According to WC, Cs3RbGa4S8 (#5) (remark: doubtful: it includes the strain energy of another functional's geometry) has an energy of mixing from CsGaS2 and RbGaS2 in the C2/c structure of 1.292 meV/atom. According to SCAN, CsRbGa2S4 (#5) (remark: doubtful: it includes the strain energy of another functional's geometry) has an energy of mixing from CsGaS2 and RbGaS2 in the C2/c structure of 3.584 meV/atom.